Computed values

DFT (r2SCAN) gives CaCu$_{2}$O$_{2}$ (I4$_{1}$/amd) a lattice constant a of 5.241 Å and a lattice constant c of 9.547 Å.
DFT-LDA gives a (111)-oriented surface of YbIn$_{3}$ (Pm-3m) (slab thickness = 7.9 Å) a density of states within about 0.2 eV of the Fermi level of 0.639 states/eV per atom.
TASK gives LiTlCl4 (C2/m) a mean electron effective mass of 0.80 electron masses.
DFT (PBEsol) gives the (11-20) surface of Sc2AsSb (R-3m) (7.9 Å film) a density of states within about 0.2 eV of the Fermi level of 0.306 states/eV per atom.
LDA+U+SOC predicts that a (100)-oriented surface of EuAu$_{2}$Ge$_{2}$ (I4/mmm) (slab thickness = 4.4 Å) (remark: doubtful: it includes the strain energy of another functional's geometry) has a surface energy of 0.99 J/m².
hybrid DFT (HSE06) gives a (100)-oriented surface of Zr$_{3}$TiMo$_{2}$N$_{6}$ (C2/m) (slab thickness = 15.5 Å) a work function of 3.93 eV.
PET-OMat-S (machine-learned potential) gives a (10-10)-oriented surface of HP-LaPdSn (slab thickness = 6.6 Å) a surface energy of 0.90 J/m².
DFT (r2SCAN) predicts that V2CoNi2Si4 (P3m1) has a density of states within about 0.4 eV of the Fermi level of 0.479 states/eV per atom, a spin polarisation near the Fermi level of 29.81 % and a largest spin moment on one atom of 0.736 μB.
DFT (PBEsol) gives a neutral vacancy on the Ga sublattice (next to 1 As and 3 Sb) in InGa$_{4}$AsSb$_{4}$ (Cm) (30-site supercell, all Δμ = 0 relative to the elemental phases) (remark: doubtful) a formation energy of 2.06 eV.
DFT (PBEsol) predicts that a (001) film of ScNbGe (about 7 Å thick (on the ordered crystal's own axes), with Sb for the outermost Sc) (remark: doubtful) has a density of states within about 0.2 eV of the Fermi level of 0.473 states/eV per atom.
hybrid DFT (HSE06) predicts that Pt13Ag3 (Amm2) has a density of states within about 0.4 eV of the Fermi level of 0.840 states/eV per atom.
DFT (PBEsol) predicts that Rh at the Si position in Fe$_{5}$Si$_{3}$ (P6$_{3}$/mcm) (doped with 8.33% rhodium) has a density of states within about 0.4 eV of the Fermi level of 0.907 states/eV per atom, a spin polarisation near the Fermi level of -31.31 %, a net spin moment of the cell of 32.92 μB and a largest spin moment on one atom of 2.327 μB.
DFT (PBEsol) gives Li at the W position in tetragonal tungsten trioxide (P4/ncc) (1 of 8 replaced) (remark: doubtful: the moment doesn't fit the electron count, so bands are partly filled on this k-mesh) a net spin moment of the cell of 2.532 μB and a largest spin moment on one atom of 0.587 μB.
GAM predicts that a (100)-oriented surface of NiIn$_{3}$ (P4$_{2}$/mnm) (slab thickness = 13.5 Å) has a density of states within about 0.2 eV of the Fermi level of 0.519 states/eV per atom.
DFT-LDA gives a neutral Se vacancy (site 2 of 2) in a sheet of Zr3Se4Te2 (27-atom cell, from the pure elements) (remark: doubtful: it includes the strain energy of another functional's geometry) a formation energy of 2.89 eV.
SevenNet-l3i5 (machine-learned potential) gives a neutral Bi-on-Au antisite (site 2 of 2) in AuBiO2 (C2/m) (32-atom cell, from the pure elements) a formation energy of -0.35 eV.
DFT (r2SCAN) predicts that a neutral Cu interstitial in Sr$_{5}$Cu$_{2}$O$_{8}$ (I4/mmm) (simulation box of 45 atoms) has a largest shift of a host atom of 0.831 Å.
DFT (r2SCAN) gives Sr substituting for V in D022 VAl3 (I4/mmm) (1 in 9) a substitution energy of 4.22 eV.
DFT (PBEsol) gives trirutile nickel antimonate (remark: without LO-TO splitting) a highest zone-center phonon frequency of 741 cm⁻¹.
HSE06+D3(BJ) gives neutral O at an interstitial site in LaGeI (P-3m1) (24-site supercell, all Δμ = 0 relative to the elemental phases) (remark: doubtful: it includes the strain energy of another functional's geometry) a formation energy of -3.86 eV.
DFT-LDA predicts that a (10-10)-oriented surface of YAgAl$_{4}$Ge$_{2}$ (R-3m) (slab thickness = 4.9 Å) has a density of states within about 0.2 eV of the Fermi level of 0.631 states/eV per atom.
hybrid DFT (HSE06) predicts that Cd substituting for Ni in FePt2Ni (P4/mmm) (12.5% Cd) has a density of states within about 0.4 eV of the Fermi level of 0.286 states/eV per atom, a spin polarisation near the Fermi level of -40.59 %, a net spin moment of the cell of 42.85 μB and a largest spin moment on one atom of 3.745 μB.
DFT (r2SCAN) predicts that SrCa$_{3}$Pd$_{4}$ (P4/mmm) has a density of states within about 0.4 eV of the Fermi level of 0.343 states/eV per atom.
DFT (r2SCAN) predicts that the (1 0 0) face of Ni2DySi2 (I4/mmm, tetragonal) (3.9 Å thick layer) (remark: doubtful: the cell isn't fully relaxed) has a net magnetic moment of 0.99 μB per atom.
DFT (r2SCAN) gives Ga$_{4}$Al$_{4}$AsSb$_{7}$ (Cm) a lattice constant a of 14.29 Å, a lattice constant b of 4.318 Å, a lattice constant c of 14.92 Å and a β of the conventional cell of 100.1 °.
AM05 predicts that Si at the Al position in CuAlI$_{4}$ (I-4) (1 of 5 replaced) (remark: doubtful: it includes the strain energy of another functional's geometry) has a substitution energy of 2.34 eV.
r2SCAN+SOC predicts that a (110)-oriented surface of CuPtSb (F-43m) (slab thickness = 6.4 Å) has a work function of 4.79 eV.
hybrid DFT (HSE06) gives a (100)-oriented surface of Y$_{3}$Sc$_{2}$InN$_{6}$ (C2/m) (slab thickness = 5.0 Å) a calculated band gap of 0.19 eV.
hybrid DFT (HSE06) gives the (010) surface of Rb2Pd3S4 (Fddd) (8.0 Å film) (remark: doubtful: it includes the strain energy of another functional's geometry) a surface energy of 0.92 J/m².
DFT (r2SCAN) predicts that WAl$_{5}$ (P6$_{3}$22) has a lattice constant a of 4.869 Å and a lattice constant c of 8.832 Å.
hybrid DFT (HSE06) predicts that Hf$_{2}$ZrCo (Cmc2$_{1}$) has a formation energy of -0.04 eV per atom.
HISS gives the (100) surface of SrPd2InSi (P4/nmm) (6.5 Å film) a density of states within about 0.2 eV of the Fermi level of 0.394 states/eV per atom.